compound	system	theory	remark	result
α-cristobalite SiO2(101) surface with 4.9 single silanol groups/nm²	reaction Ta-O-H* + SiH3(NiPr2) → Ta-O-SiH3* + HNiPr2 (next cycle's ligand exchange; following O-H* + TaCl5 → O-TaCl4* + HCl and then O-TaCl4* + H2O → O-TaCl3(OH)* + HCl and then O-TaCl3(OH)* + H2O → O-TaCl2(OH)2* + HCl and then O-TaCl2(OH)2* + H2O → O-TaCl(OH)3* + HCl and then O-TaCl(OH)3* + H2O → O-Ta(OH)4* + HCl; the grafted Ta is bonded to one O and one OH of the surface), lateral cell size 1.63 nm²	r2SCAN+rVV10	this method missed its lab check on barriers; a barrierless path may exist; a higher saddle may lie on the way; the saddle covers only a later part of the step	activation barrier (from the start of the path) 0.05 eV; transition-state energy (relative to the separated reactants) -1.02 eV; overall barrier (largest rise from any state to a later one, desorption included) 0.57 eV
Ge(111), with one Br on each top Ge atom	etch step (*Ge)3GeBr + H2O(g) + H2O(g) → (*Ge)3Ge(OH) + HBr(g) + H2O(g) (H2O replacing Br, with a second H2O as the proton's relay), 1.25 nm² cell	HSE06-D3(BJ)//r2SCAN+rVV10	r2SCAN+rVV10 missed its lab check on barriers; a higher saddle may lie on the way	activation barrier (from the adsorbed state) 1.39 eV; transition-state energy (relative to the separated reactants) 0.91 eV; reverse barrier (from the adsorbed products) 0.85 eV